Computed values

Task: estimate the PBEsol result for an antimony-on-selenium substitution in a sheet of HfSe₂ (biaxially strained in plane by -0.8%, doped at 1 in 24).
Answer: workfunction 5.43 eV

Q: What does r²SCAN give for the (100) surface plane of Si₃C (space group Pmn2₁, No. 31) (5.0 Å thin film)?
A: The workfunction is 4.61 eV.

Task: estimate the vdW-DF result for the (010) surface plane of WTa₂CN₂ (space group Amm2, No. 38) (7.3 Å thin film).
Answer: workfunction 4.13 eV

As measured, HfN (Fm-3m) has a work function of 3.7 eV.
Q: What does PBE give for the (10-10) surface of HfN (space group P63/mmc) (10.8 Å film)?
A: The workfunction is 3.79 eV.

Q: What does PW91 give for the (010) surface plane of Fe₃Mn (space group Cmmm, No. 65) (5.9 Å thin film) (remark: doubtful)?
A: The workfunction is 4.72 eV.

Q: What does rev-vdW-DF2 give for a freestanding sheet of SnCuO₂ (space group P4mm, No. 99) (1L) (remark: doubtful)?
A: The workfunction is 5.24 eV.

Q: What does AM05 give for the (001) surface of W2MoSi6 (space group C222) (19.8 Å film)?
A: The workfunction is 4.18 eV.

Q: What does PBE give for the (11-20) surface plane of PtSb₂ (space group P-3m1, No. 164) (5.9 Å thin film)?
A: The workfunction is 4.75 eV.

Task: estimate the rSCAN result for the (10-10) surface plane of fully lithiated graphite (LiC₆) (7.5 Å thin film).
Answer: workfunction 5.75 eV

Task: estimate the LDA result for a (110) thin film of Ru₂TiTa (approximately 9 Å thick).
Answer: workfunction 4.85 eV

Q: What does PBE give for the (010) surface plane of CSi₄ (space group C2/m, No. 12) (7.0 Å thin film)?
A: The workfunction is 4.49 eV.

Q: What does PBEsol give for a (0001) thin film of VSi₂ (approx. thickness 8 Å, W instead of the outermost V)?
A: The workfunction is 4.45 eV.

Task: estimate the r²SCAN result for a (100) thin film of Pt₂GeSi (~8 Å thick ({110} of the parent tetragonal lattice), outermost Ge replaced by Ta).
Answer: workfunction 4.72 eV

Task: estimate the PBE result for the (100) surface plane of FeLiF₄ (space group Cmmm, No. 65) (9.7 Å thin film) (remark: not the ground state).
Answer: workfunction 8.03 eV

Task: estimate the r²SCAN result for a sheet of WMo3Se2Te6 (space group Pm) (1 layer) (remark: doubtful).
Answer: workfunction 4.94 eV

Q: What does PBE give for a sheet of WSTe (space group P63mc) (4 layers) (remark: doubtful)?
A: The workfunction is 3.04 eV.